Calculated properties

Formula & System & Functional & Remark & Result \\
\hline
clean molybdenum (110) surface & reaction [C6H17N2Si]* + MoO2(acac)2 → acac* + [C6H17N2Si]MoO2(acac)* (MoO2(acac)2 = bis(acetylacetonato)dioxomolybdenum) at a full inhibitor layer of bis(dimethylamino)dimethylsilane (bound by SiMe2(NMe2)2 → SiC6H17N2* + ½ H2; 2.0 per nm²), 1.54 nm² supercell, gas pressure 10 Pa & transition-state theory on rev-vdW-DF2//r2SCAN+rVV10 & not checked against measurements; from a constrained structure, not a true saddle; the adsorbed precursor is ionized, so this holds only at about one per cell; the final products' energy is unknown; with estimated vibrations & log10 of the net rate per site in s⁻¹ at 150 °C, for this reaction in the absence of competing ones -39.6; log10 of the net rate per site in s⁻¹ at 250 °C, for this reaction in the absence of competing ones -33.1; log10 of the net rate per site in s⁻¹ at 350 °C, for this reaction in the absence of competing ones -28.6 \\
clean ruthenium (0001) surface & reaction [C5H5N]* + Ru(PhEt)(Et-chd) → [C5H5N]Ru(PhEt)* + Et-chd (Ru(PhEt)(Et-chd) = (1-ethyl-1,4-cyclohexadiene)(ethylbenzene)ruthenium) at a full inhibitor layer of pyridine (bound by pyridine → pyridine*; 2.5 per nm²), 1.57 nm² supercell, gas pressure 10 Pa & transition-state theory on r2SCAN+rVV10 & not checked against measurements; a spectator ligand has slipped on or left its metal; from a constrained structure, not a true saddle; with estimated vibrations & log10 of the net rate per site in s⁻¹ at 150 °C, for this reaction in the absence of competing ones -11.2; log10 of the net rate per site in s⁻¹ at 250 °C, for this reaction in the absence of competing ones -9.1; log10 of the net rate per site in s⁻¹ at 350 °C, for this reaction in the absence of competing ones -7.7 \\
amorphous SiO$_{2}$ with 4.1 OH/nm² & reaction O-H* + Ru(dmbd)(CO)3 → O-Ru(CO)3(dmbd·H)* (Ru(dmbd)(CO)3 = tricarbonyl(2,3-dimethylbutadiene)ruthenium) at a full inhibitor layer of trimethoxy(propyl)silane (bound by Si(nPr)(OMe)3 + H* → SiC5H13O2* + CH4O; 2.8 per nm²), less one molecule per cell,, 1.45 nm² supercell, gas pressure 10 Pa & transition-state theory on rev-vdW-DF2//r2SCAN+rVV10 & not checked against measurements; an unconfirmed saddle; one patch of a glass that a learned potential made; the product can fall back, so it assumes a further step that takes 1 s; the slab has a lower form; with estimated vibrations & log10 of the net rate per site in s⁻¹ at 150 °C, for this reaction in the absence of competing ones -23.0; log10 of the net rate per site in s⁻¹ at 250 °C, for this reaction in the absence of competing ones -21.8; log10 of the net rate per site in s⁻¹ at 350 °C, for this reaction in the absence of competing ones -20.9 \\
amorphous Si$_{3}$N$_{4}$ surface with 4.3 NH$_{2}$ nm⁻² and 4.3 NH nm⁻² & reaction N-H* + Ti(NMe2)4 → N-Ti(NMe2)3* + HNMe2 (Ti(NMe2)4 = tetrakis(dimethylamido)titanium) at a full inhibitor layer of acetylacetone (enol) (bound by Hacac + NH2* → C5H7O2* + NH3; 3.4 per nm²), 1.16 nm² supercell, gas pressure 10 Pa & transition-state theory on optB88-vdW//r2SCAN+rVV10 & not checked against measurements; from a constrained structure, not a true saddle; its edge-sharing tetrahedra may be unusually reactive; one patch of a glass that a learned potential made; the final products' energy is unknown; the slab has a lower form; with estimated vibrations & log10 of the net rate per site in s⁻¹ at 150 °C, for this reaction in the absence of competing ones -78.7; log10 of the net rate per site in s⁻¹ at 250 °C, for this reaction in the absence of competing ones -64.4; log10 of the net rate per site in s⁻¹ at 350 °C, for this reaction in the absence of competing ones -54.7 \\
aminated monoclinic HfO$_{2}$(001) surface with 3.8 NH$_{2}$ and 3.8 OH groups per nm² (all in bridging sites) & reaction N-H* + SiMe3(NMe2) → N-SiMe3* + HNMe2 (SiMe3(NMe2) = (dimethylamino)trimethylsilane), 1.06 nm² supercell, gas pressure 10 Pa & transition-state theory on r2SCAN+rVV10 & this method missed its lab check on sticking probabilities; a lower path may exist; the slab has a lower form & log10 of the net rate per site in s⁻¹ at 150 °C, for this reaction in the absence of competing ones -13.4; log10 of the net rate per site in s⁻¹ at 250 °C, for this reaction in the absence of competing ones -11.3; log10 of the net rate per site in s⁻¹ at 350 °C, for this reaction in the absence of competing ones -9.9; log10 of the net rate per site in s⁻¹ at 450 °C, for this reaction in the absence of competing ones -8.8 \\
amorphous InGaZnO$_{4}$ with 6.9 OH/nm² & reaction O-H* + Hf(NMe2)4 → O-Hf(NMe2)3* + HNMe2 (Hf(NMe2)4 = tetrakis(dimethylamido)hafnium) at a full inhibitor layer of butanethiol (bound by BuSH + OH* → C4H9S* + H2O; 5.2 per nm²), less one molecule per cell,, 1.16 nm² supercell, gas pressure 10 Pa & transition-state theory on rev-vdW-DF2//r2SCAN+rVV10 & not checked against measurements; a surface atom is drawn up, over an unknown barrier; an unconfirmed saddle; one patch of a glass that a learned potential made; the slab has a lower form; with estimated vibrations & log10 of the net rate per site in s⁻¹ at 150 °C, for this reaction in the absence of competing ones -17.6; log10 of the net rate per site in s⁻¹ at 250 °C, for this reaction in the absence of competing ones -15.3; log10 of the net rate per site in s⁻¹ at 350 °C, for this reaction in the absence of competing ones -13.6 \\
clean TiN(100) & reaction Ru(EtCp)(dmpd) → Ru(dmpd)* + EtCp* (Ru(EtCp)(dmpd) = (2,4-dimethylpentadienyl)(ethylcyclopentadienyl)ruthenium) at a full inhibitor layer of 3-hexyne (bound by hexyne → C6H9* + ½ H2; 2.8 per nm²), 1.78 nm² supercell, gas pressure 10 Pa & transition-state theory on optB88-vdW//r2SCAN+rVV10 & not checked against measurements; a surface atom is drawn up, over an unknown barrier; from a constrained structure, not a true saddle; the final products' energy is unknown; with estimated vibrations & log10 of the net rate per site in s⁻¹ at 150 °C, for this reaction in the absence of competing ones -50.4; log10 of the net rate per site in s⁻¹ at 250 °C, for this reaction in the absence of competing ones -41.0; log10 of the net rate per site in s⁻¹ at 350 °C, for this reaction in the absence of competing ones -34.6 \\
clean copper (111) surface & reaction Hf(NMe2)4 → C8H23HfN4* + H* (by C-H scission; Hf(NMe2)4 = tetrakis(dimethylamido)hafnium) at a full inhibitor layer of pivalic acid (bound by tBuCOOH → C5H9O2* + ½ H2; 3.4 per nm²), 1.48 nm² supercell, gas pressure 10 Pa & transition-state theory on optB88-vdW//r2SCAN+rVV10 & not checked against measurements; a product has no bond to the surface, and might desorb; assumes that the H is carried off; the inhibitors move aside, over an unknown barrier; with estimated vibrations & log10 of the net rate per site in s⁻¹ at 150 °C, for this reaction in the absence of competing ones -17.4; log10 of the net rate per site in s⁻¹ at 250 °C, for this reaction in the absence of competing ones -15.1; log10 of the net rate per site in s⁻¹ at 350 °C, for this reaction in the absence of competing ones -13.5 \\
H/Si(100)-(2×1) at one H per dimer atom & reaction PH3 → PH2* + H* (opening one of the surface's Si-Si bonds), 1.18 nm² supercell, gas pressure 10 Pa & transition-state theory on optB88-vdW//r2SCAN+rVV10 & r2SCAN+rVV10 missed its lab check on sticking probabilities; the product can fall back, so it assumes a further step that takes 1 s & log10 of the net rate per site in s⁻¹ at 150 °C, for this reaction in the absence of competing ones -13.7; log10 of the net rate per site in s⁻¹ at 250 °C, for this reaction in the absence of competing ones -10.9; log10 of the net rate per site in s⁻¹ at 350 °C, for this reaction in the absence of competing ones -9.0; log10 of the net rate per site in s⁻¹ at 450 °C, for this reaction in the absence of competing ones -8.6 \\
clean tungsten (110) surface & reaction HfCp2Me2 → Hf(C5H5)2Me* + Me* (HfCp2Me2 = bis(cyclopentadienyl)dimethylhafnium) at a full inhibitor layer of aniline (bound by aniline → C6H6N* + ½ H2; 2.0 per nm²), less one molecule per cell,, 1.48 nm² supercell, gas pressure 10 Pa & transition-state theory on optB88-vdW//r2SCAN+rVV10 & not checked against measurements; the product can fall back, so it assumes a further step that takes 1 s; with estimated vibrations & log10 of the net rate per site in s⁻¹ at 150 °C, for this reaction in the absence of competing ones -8.8; log10 of the net rate per site in s⁻¹ at 250 °C, for this reaction in the absence of competing ones -8.2; log10 of the net rate per site in s⁻¹ at 350 °C, for this reaction in the absence of competing ones -9.5 \\
monoclinic ZrO$_{2}$($\bar{1}$11), hydroxylated (4.5 bridging OH per nm²) & reaction O-H* + MoCl5 → O-MoCl4* + HCl at a full inhibitor layer of acetic acid (bound by AcOH + OH* → C2H3O2* + H2O; 4.5 per nm²), less one molecule per cell,, 1.33 nm² supercell, gas pressure 10 Pa & transition-state theory on r2SCAN+rVV10 & not checked against measurements; an unconfirmed saddle; with estimated vibrations & log10 of the net rate per site in s⁻¹ at 250 °C, for this reaction in the absence of competing ones 3.0; log10 of the net rate per site in s⁻¹ at 400 °C, for this reaction in the absence of competing ones 2.3; log10 of the net rate per site in s⁻¹ at 550 °C, for this reaction in the absence of competing ones 1.8 \\
amorphous Al$_{2}$O$_{3}$ with 7.2 OH/nm² & reaction [C6H6N]* + MoOCl4 → Cl* + [C6H6N]MoOCl3 at a full inhibitor layer of aniline (bound by aniline + OH* → C6H6N* + H2O; 4.5 per nm²), 1.11 nm² supercell, gas pressure 10 Pa & transition-state theory on optB88-vdW//r2SCAN+rVV10 & not checked against measurements; a higher saddle may lie on the way; from a constrained structure, not a true saddle; in the adsorbed product the ligand only bridges to the surface; one patch of a glass that a learned potential made; the adsorbed precursor is ionized, so this holds only at about one per cell; the constraint may raise the top; the slab has a lower form; with estimated vibrations & log10 of the net rate per site in s⁻¹ at 250 °C, for this reaction in the absence of competing ones -27.7; log10 of the net rate per site in s⁻¹ at 400 °C, for this reaction in the absence of competing ones -21.6; log10 of the net rate per site in s⁻¹ at 550 °C, for this reaction in the absence of competing ones -17.8 \\
model native oxide of W: a-WO$_{3}$, 4.1 OH nm⁻² & reaction O-H* + RuCpEt(CO)2 → O-Ru(C5H5)(CO)2* + C2H6 (RuCpEt(CO)2 = dicarbonyl(cyclopentadienyl)(ethyl)ruthenium), 1.46 nm² supercell, gas pressure 10 Pa & transition-state theory on r2SCAN+rVV10 & this method missed its lab check on sticking probabilities; a lower path may exist; one patch of a glass that a learned potential made & log10 of the net rate per site in s⁻¹ at 150 °C, for this reaction in the absence of competing ones 0.0; log10 of the net rate per site in s⁻¹ at 250 °C, for this reaction in the absence of competing ones -0.2; log10 of the net rate per site in s⁻¹ at 350 °C, for this reaction in the absence of competing ones -0.3; log10 of the net rate per site in s⁻¹ at 450 °C, for this reaction in the absence of competing ones -0.4 \\
AlN(0001), with NH2 on three in four of the top Al atoms and NH3 on the rest & reaction N-H* + RuCp2 → N-Ru(C5H5)* + CpH (RuCp2 = bis(cyclopentadienyl)ruthenium), 1.00 nm² cell, gas at 10 Pa & transition-state theory on r2SCAN+rVV10 & this method missed its lab check on sticking probabilities; the polar slab has an unscreened field & log10 of the net rate per site in s⁻¹ at 150 °C, for this reaction in the absence of competing ones -35.0; log10 of the net rate per site in s⁻¹ at 250 °C, for this reaction in the absence of competing ones -28.2; log10 of the net rate per site in s⁻¹ at 350 °C, for this reaction in the absence of competing ones -23.6; log10 of the net rate per site in s⁻¹ at 450 °C, for this reaction in the absence of competing ones -20.2 \\
clean (001) surface of C54-type TiSi$_{2}$ & reaction HfCp(NMe2)3 → Hf(NMe2)3* + C5H5* (HfCp(NMe2)3 = (cyclopentadienyl)tris(dimethylamido)hafnium), 1.57 nm² supercell, gas pressure 10 Pa & transition-state theory on optB88-vdW//r2SCAN+rVV10 & r2SCAN+rVV10 missed its lab check on sticking probabilities; a higher saddle may lie on the way; other bonds change too; the adsorbed molecule has a nearly broken bond; the product can fall back, so it assumes a further step that takes 1 s; the slab has a lower form; with estimated vibrations & log10 of the net rate per site in s⁻¹ at 150 °C, for this reaction in the absence of competing ones -0.6; log10 of the net rate per site in s⁻¹ at 250 °C, for this reaction in the absence of competing ones -0.7; log10 of the net rate per site in s⁻¹ at 350 °C, for this reaction in the absence of competing ones -1.1; log10 of the net rate per site in s⁻¹ at 450 °C, for this reaction in the absence of competing ones -3.4 \\